Compound & System & Functional & Remark & Result \\
\hline
V_O defect in the interface region of a-SiO2 on a-InGaZnO4 & depth in a-InGaZnO4 = 1.2 Å, relative to interface 2 & DFT (r2SCAN) & one site in one model; one charge is only metastable; the glass itself may hold the carrier; an unsure charge correction; the same calculation in HSE06 missed its lab check & 0/-1 trap level above the valence band edge of amorphous InGaZnO4 2.47 eV; 0/-2 trap level above the valence band edge of amorphous InGaZnO4 2.10 eV; -1/-2 trap level above the valence band edge of amorphous InGaZnO4 1.74 eV \\
interstitial H atom in the vicinity of the a-Al2O3/a-InGaZnO4 interface & host a-InGaZnO4, depth from interface 2: 1.7 Å, bonded neighbors: 1 O at q = +1, 1 In at q = -1 & HISS & one site in one model; one charge is only metastable; the glass itself may hold the carrier; the same calculation in HSE06 missed its lab check & +1/-1 trap level above the valence band edge of amorphous InGaZnO4 3.89 eV \\
Si on Hf's site near the interface of amorphous HfO2 on amorphous InGaZnO4 & 2.5 Å into the amorphous HfO2 from interface 2, at a site bonded to 6 O & DFT (r2SCAN) & one site in one model; one charge is only metastable; the glass itself may hold the carrier; includes a wider rearrangement of the stack; the same calculation in HSE06 missed its lab check & +1/0 trap level above the valence band edge of amorphous InGaZnO4 0.13 eV \\